Computed values

the gas-phase reaction Cu(dmap)2 → CuH(dmap) + CH3N(CH3)CH2C(CH3)O, dmap: 1-dimethylamino-2-propoxide by transition-state theory on r2SCAN-D4//PBE0-D3(BJ) with Lindemann falloff (remark: the same calculation in ωB97M-V missed its lab check on main-group rates; the saddle lies below the separated products) -> log10(k_uni/s⁻¹) at 300 °C, 100 Pa N2 buffer gas 1.3
substrate-free brookite-type TiO2 film ((210) orientation, 3 cation layers), indexed on a 9.2 × 5.4 × 5.1 Å cell, bare by r2SCAN+rVV10 (remark: not checked against measurements; the k-mesh can miss a band edge) -> mean ionization potential (IP) of the top and bottom surfaces 7.66 eV, χ (mean of both faces) 4.71 eV, calculated VBM–CBM gap (counting any surface states) 2.95 eV
a-InGaZnO (In:Ga:Zn = 4:2:3), O atom (bonded to 1 In, 2 Ga and 1 Zn at 1.88 to 2.18 Å), defect-free, quenched sample 3 by LAK on r2SCAN geometries (remark: such values missed their lab check; a learned potential made the glass) -> ¹⁷O quadrupole coupling constant (C_Q) 2.79 MHz
an isolated pair of neutral Mg and Cd atoms, lowest electronic state found, relative to the separate atoms by scalar-relativistic CCSD(T) (remark: not checked against measurements) -> interatomic potential at 3 Å 0.122 eV
H-loss channel forming PH(SiH3)⁻ in DEA to gaseous PH2(SiH3) by ωB97M-V//ωB97X-D3(BJ) (remark: not checked against measurements) -> thermodynamic threshold energy at 0 K 1.62 eV
H2O on alpha-cristobalite SiO2(101) bearing 4.9 surface OCH3 groups per nm², coverage 0.61 per nm², intact by RPA+rSE@PBEsol//r2SCAN+rVV10 (remark: not checked against measurements; at best metastable, as a reacted form is lower in r2SCAN+rVV10) -> binding energy to the surface (negative if bound) -0.47 eV
CuAu-I ordered InGaAs2 in P-4m2, Si on Ga's site next to interstitial H, In and Ga in alternate (001) planes (the real alloy is mostly random), charge 0, Cs symmetry, local vibrational mode: the 3rd highest of 5, a bend or wag of H across its bond to Si by PBEsol at r2SCAN's lattice -> harmonic frequency calculated in the 64-atom host supercell with one k-point 749 1/cm
c-BN, Ti interstitial defect (Ti_i), in the lowest form on its migration path by GGA-PBEsol (remark: a rival form or path lies close; not checked against measurements) -> relaxation volume ΔV_rel of the +2 charge state, Fermi energy at the valence band edge 19.1 Å^3, ΔV_rel (q = +2, EF = EC) 20.0 Å^3
Li2PdAl in F-43m, r2SCAN structure by HSE -> areal ballistic conductance for transport normal to the (001) plane 0.943 ×10¹⁵ S/m², areal ballistic conductance for transport normal to the (110) plane 0.896 ×10¹⁵ S/m², areal ballistic conductance for transport normal to the (111) plane 0.918 ×10¹⁵ S/m²
single Mo atom adsorbed on the Ru(0001) surface at 1/4 ML S coverage by RPBE (remark: not checked against measurements; the added element's arrangement is assumed) -> adatom migration barrier for hopping in the most favourable direction 0.824 eV
SiH4 adsorbed on Ni/Si-terminated NiSi(111) precovered with 0.6 iPr-dad per nm², 1.54 nm² cell, iPr-dad: 1,4-diisopropyl-1,4-diazabutadiene by RPBE//rev-vdW-DF2 (remark: the same calculation in rev-vdW-DF2 missed its lab check on clean surfaces) -> ΔE_ads (negative for stable adsorption) 0.13 eV
amorphous In-Ga-Zn oxide (In:Ga:Zn = 1:1:2), O atom (bonded to 2 Ga and 1 Zn at 1.84 to 2.15 Å), defect-free, quenched sample 3 by r²SCAN (remark: such values missed their lab check; a learned potential made the glass) -> ¹⁷O quadrupole coupling constant (C_Q) 4.93 MHz, EFG tensor asymmetry 0.12
Pt2Al3 in P-3m1 by r2SCAN+rVV10//rev-vdW-DF2 -> ΔfH at T = 298 K within the harmonic approximation -1.053 eV atom⁻¹
Al3Sc in Pm-3m, L12 structure, in shear on (111) along [11-2], other stresses relaxed by RPBE (remark: not checked against measurements) -> critical engineering shear strain at the stress peak 21 %
OH-terminated m-HfO2(-111) (terminal OH: 2.3 nm⁻², bridging OH: 2.3 nm⁻²), O atom (bonded to C, and to Hf of the surface; O-C 1.17 Å, O-surface Hf 2.49 Å; one of 2 alike) of intact adsorbed W(CO)6, coverage 0.76 per nm² by r2SCAN ΔSCF on r2SCAN+rVV10 geometries (remark: its lab check passed, but had no case like this; a bond of the surface opens) -> O 1s BE (vs. E_vac of the adsorbate-free surface, one-point calibration to experiment) 538.14 eV, O 1s core-level shift with respect to the substrate line 2.94 eV, O 1s XPS shift due to initial-state effects, measured from the substrate's own peak 2.57 eV, screening component of the substrate-referenced oxygen 1s binding-energy shift 0.37 eV
the gas-phase protolysis MoCl5 + (CH3)2NNH2 → Mo(CH3N(CH3)NH)Cl4 + HCl by ωB97M-V//ωB97X-D3(BJ) (remark: this method missed its lab check on activation energies) -> H(TS) − H(separated reactants) at 298 K on the doublet (S = 1/2) surface -50.6 kJ mol⁻¹